First-principles data

According to r2SCAN, a Co₂Pd₃Ni₂(11-20) slab (R3m) (thickness t = 6.5 Å) has a density of states within about 0.2 eV of the Fermi level of 0.873 states/eV per atom, a spin polarisation near the Fermi level of -64.73 % and a largest spin moment on one atom of 2.251 μB.

According to r2SCAN, a neutral Al-on-Si antisite in RuAl6Si2 (P31m) (27-atom cell) has a mean outward shift of the defect site's first shell of neighbours of 0.041 Å and a largest shift of a host atom of 0.124 Å.

According to r2SCAN, Au substituting for Ni in ZrNi2Si2 (I4/mmm) (1 in 10) has a density of states within about 0.4 eV of the Fermi level of 0.536 states/eV per atom.

According to LDA, SrCa₃Au₂O₄Cl₂ (Pm) (remark: doubtful: it includes the strain energy of another functional's geometry) has an energy of mixing from Ca2AuO2Cl and Sr2AuO2Cl in the R-3m structure of 8.682 meV/atom.

At the r2SCAN level, a film with its surfaces parallel to the (11-20) planes of Ca₂SF₂ (thickness ≈ 10 Å, indices referred to the ordered cell, Zn substituted for the outermost Ca) shows an electron affinity of 3.65 eV.

According to HSEsol, La₃YNi₈ (Cm) has a density of states within about 0.4 eV of the Fermi level of 0.393 states/eV per atom.

At the LDA level, an ordered PbS₀.₂₅Te₀.₇₅(100) slab (C2/m) (thickness t = 14.5 Å) shows a surface energy of 0.52 J/m².

At the MACE-MPA-0+D3(BJ) (machine-learned potential) level, Cs_K in rhombohedral perovskite KNbO₃ (substitution level 1/9) shows a substitution energy of 1.17 eV.